DFT results

At the r2SCAN meta-GGA level, ordered Ta0.5Nb0.5SiC2 in P3m1 (P3m1 order with 10% unlike pairs) (remark: doubtful: it includes the strain energy of another functional's geometry) shows an energy relative to the P3m1 order with 40% unlike pairs of -93.35 meV/atom.

According to PET-OMat-S (machine-learned potential), TaNbMo2C2 in P3m1 (P3m1 order with 20% unlike pairs) has an energy relative to the P3m1 order with 40% unlike pairs of 7.305 meV/atom.

At the DFT (PBEsol) level, ordered Mg0.25Cd0.5Zn0.25S in P3m1 (P3m1 order with 30% unlike pairs) shows an energy relative to the P3m1 order with 40% unlike pairs of 0.533 meV/atom.

At the r²SCAN+D3(BJ)-ATM+SOC level, NbMoSe2S2 in P-6m2 (remark: doubtful: it includes the strain energy of another functional's geometry) shows an energy relative to the P3m1 order with 40% unlike pairs of 3.433 meV/atom.